First-principles data

Crystal  Space group  Functional  Result
AuPCl4  #14  r²SCAN+rVV10 shifted to the HSE06 gap  refractive index at 589 nm normal to the bc plane 2.03; refractive index n along [010] at λ = 589 nm 2.06; refractive index along the c axis at 589 nm 2.27
PaNa3I2Cl6  #12  r²SCAN+rVV10 shifted to the HSE06 gap  refractive index (589 nm, 23° from c) 1.92; refractive index n along [010] at λ = 589 nm 1.97; n(589 nm) at 25° from the a axis 2.03
RuBaO4Cl  #2  r²SCAN shifted to the HSE06 gap  589 nm refractive index along an indicatrix axis inclined at 49° to b 1.62; n(589 nm) nearly ⊥ bc 1.87; refractive index (589 nm, 37° from c) 2.01
PtCoLiS4  #74  r²SCAN shifted to the HSE06 gap  RI at 589 nm (along a) 3.63; refractive index n along [010] at λ = 589 nm 3.65; refractive index along the c axis at 589 nm 3.72
Ga2GeS  #122  r²SCAN shifted to the HSE06 gap  index of refraction at 589 nm for light polarized perpendicular to the c-axis 3.77; refractive index along the c axis at 589 nm 4.17
Ba3VB3O9  #148  r²SCAN+U shifted to the HSE06 gap  index of refraction at 589 nm for light polarized perpendicular to the c-axis 1.80; refractive index along the c axis at 589 nm 1.82
SnAsO5H  #2  r²SCAN shifted to the HSE06 gap  589 nm refractive index along an indicatrix axis inclined at 30° to b 1.73; refractive index (589 nm, 41° from c) 1.74; n(589 nm) at 28° from the a axis 1.76
In2TlBr2Cl  #139  r²SCAN+rVV10 shifted to the HSE06 gap  index of refraction at 589 nm for light polarized perpendicular to the c-axis 2.65; refractive index along the c axis at 589 nm 2.57
Cr2Ca3H12  #164  r²SCAN shifted to the HSE06 gap  index of refraction at 589 nm for light polarized perpendicular to the c-axis 2.04; refractive index along the c axis at 589 nm 2.05
GaAgI3Br  #1  r²SCAN+rVV10 shifted to the HSE06 gap  refractive index (589 nm, 15° from c) 2.11; 589 nm refractive index along an indicatrix axis inclined at 46° to b 2.16; n(589 nm) at 53° from the a axis 2.17
K2FeF6  C2/m  r²SCAN+U shifted to the HSE06 gap  refractive index (589 nm, 17° from c) 1.60; refractive index at 589 nm nearly normal to the ac plane 1.76; n(589 nm) at 17° from the a axis 1.88
KSF5  #62  r²SCAN shifted to the HSE06 gap  RI at 589 nm (along a) 1.43; refractive index n along [010] at λ = 589 nm 1.56; refractive index along the c axis at 589 nm 1.55
RhNiF6  #148  r²SCAN+U shifted to the HSE06 gap  index of refraction at 589 nm for light polarized perpendicular to the c-axis 2.03; refractive index along the c axis at 589 nm 2.19
RbGaSn2F8  P-1  r²SCAN+rVV10 shifted to the HSE06 gap  589 nm refractive index along an indicatrix axis inclined at 46° to b 1.67; 589 nm refractive index along an indicatrix axis inclined at 44° to b 1.70; refractive index (589 nm, 43° from c) 1.74
germanium monophosphide (GeP)  #36  r²SCAN+rVV10 shifted to the HSE06 gap  RI at 589 nm (along a) 3.64; refractive index n along [010] at λ = 589 nm 3.75; refractive index along the c axis at 589 nm 3.72
C20H22MnN12O4  #2  r²SCAN+rVV10 shifted to the HSE06 gap  589 nm refractive index along an indicatrix axis inclined at 35° to b 1.51; n(589 nm) at 48° from the a axis 1.81; n(589 nm) at 43° from the a axis 2.01